Computed values

At the HSE12s level, the (11-20) SrHSBr surface (space group P63mc, No. 186) (4.7 Å thick layer) shows a computed energy gap of 4.82 eV. According to PBEsol, the (0 0 1) GaAgCa2N surface (space group P21/m, No. 11) (7.4 Å thick layer) has a DOS within ~0.2 eV of E_F of 0.344 states/eV per atom. At the r2SCAN+rVV10 level, a 2D form of MnRhSe4 (space group P2/m, No. 10) (2-layer slab) shows a mean NN distance of 2.461 angstrom, a thickness excluding van der Waals radii of 8.291 angstrom and an average spacing between adjacent layers of 5.460 angstrom. According to HSE06, a thin film exposing the (101) face of Ru2WTa3 (thickness ≈ 9 Å, indexed as {310} in the underlying cubic cell, Cu substituted for the outermost Ru) has a computed energy gap of 0.00 eV. At the r²SCAN level, the neutral copper interstitial (Cu_i) in Sc5SbBi4 (space group Immm, No. 71) (30-atom supercell) shows a largest displacement magnitude among host-lattice atoms of 0.137 angstrom. At the r2SCAN+rVV10 level, Ag2Mg2SrBa (space group Fmm2, No. 42) (remark: doubtful: it includes the strain energy of another functional's geometry) shows a ΔE_mix vs. I4/mmm BaMgAg and I4/mmm SrMgAg of 0.749 meV atom⁻¹. According to LDA, the neutral nitrogen vacancy (VN) (site 1 of 3) in Zr4N3 (space group R3m, No. 160) (28-atom supercell) has a DOS within ~0.4 eV of E_F of 0.524 states/eV per atom. According to PBEsol, a neutral N interstitial in Sr3VN3 (space group Cmcm) (28-atom cell) has a total spin magnetic moment of the cell of 1 μ_B.